PBE0-D3(BJ)/SMD//B3LYP-D4 run on aqueous-phase scission of the silicon–oxygen bond in Si(OSiH3)F2-OSiH3 (a molecular model for SiO2) by the F⁻ ion, with 4 extra explicit water molecules and 1 M etchant, via an associative route (remark: this method missed its lab check) finished: Gibbs free energy barrier at 25 °C (largest rise from the reactants or any preceding minimum) = 45.7 kJ/mol, log10(k_Eyring/s⁻¹) per bond at 25 °C with 1 mol/L etchant = 4.8
binary-encounter-Bethe (BEB) theory on G0W0 levels//ωB97X-D3(BJ) run on gaseous MnH2, name: manganese dihydride (remark: not checked against measurements) finished: total cross section for ionization by electron impact at 10 eV = 0.0371 Å², total cross section for ionization by electron impact at 12 eV = 0.501 Å², total cross section for ionization by electron impact at 15 eV = 1.38 Å², total cross section for ionization by electron impact at 20 eV = 2.62 Å², total cross section for ionization by electron impact at 30 eV = 3.99 Å², total cross section for ionization by electron impact at 50 eV = 4.83 Å²
rev-vdW-DF2//r²SCAN+rVV10 run on OH-terminated α-cristobalite SiO2(101), 4.9 single SiOH/nm², reaction O-H* + V(NEtMe)4 → O-V(NEtMe)3* + HNEtMe (first ligand exchange), A = 1.63 nm² per surface cell (remark: r2SCAN+rVV10 missed its lab check on barriers; a barrierless path may exist; a higher saddle may lie on the way; other bonds change too; the saddle covers only a later part of the step) finished: energetic span δE, max(Ej − Ei) with state j after state i, desorption included = 0.54 eV
HISS run on N2 molecule at an interstitial site in amorphous InGaZnO with an In:Ga:Zn ratio of 1:4:1, average over sites adjacent to voids (remark: a learned potential made the glass; not checked against measurements; a lower hop is often missed; one hop doesn't show how mobile it is; the sites that gave a value needn't be typical) finished: minimum energy barrier for one N2 hop to another site at charge 0 = 1.99 eV
optB88-vdW//rev-vdW-DF2 run on reaction Al(EtCp)I2* → AlI2* + (EtCp)* on Al/Ir-terminated IrAl(110) (remark: the same calculation in rev-vdW-DF2 missed its lab check; further bonds break past the saddle) finished: transition-state energy relative to the gas-phase reactant = -2.78 eV
PBE0-D3(BJ)/SMD//B3LYP-D4 run on Si-O bond-breaking step in wet etching of SiGe (modeled by the SiH2(GeH3)-OH cluster) by liquid water, associative route in pure H₂O, 3 explicit waters in addition to the reactants (remark: this method missed its lab check) finished: Gibbs free energy barrier at 25 °C (largest rise from the reactants or any preceding minimum) = 87.0 kJ/mol, log10 of the Eyring rate constant per bond (s⁻¹) in pure water at 25 °C = -2.5
DFT (r2SCAN) run on cobalt disilicide (Fm-3m), (111) cleavage with C replacing Si atoms at the fracture plane, fluorite-type structure, 2.05 C per nm² (1 per 4 primitive surface cells), charge-neutral cell, cleaved between atomic planes 1.53 Å apart, Si-terminated on both sides (remark: r2SCAN probably overstates the clean faces' magnetism) finished: unrelaxed cleavage energy at full separation = 3.573 J m⁻²
DFT-PBEsol run on diffusion of the substitutional S–Al-vacancy pair along the Σ3 (112)[1-10] STGB of CsCl-type RuAl (remark: not checked against measurements; the defect's lowest form includes an antisite, and might come apart; not relaxed in its magnetic state) finished: segregation energy referenced to the identical defect in bulk RuAl (negative values favor segregation) = -0.53 eV